Simulation summary

[r²SCAN] Sc5MgZn3 in P63/mcm: interband ε_2 at 0.5 eV = 68, interband ε_2 at 0.75 eV = 53, interband ε_2 at 1 eV = 42, interband ε_2 at 1.25 eV = 21, interband ε_2 at 1.5 eV = 15, interband ε_2 at 2 eV = 12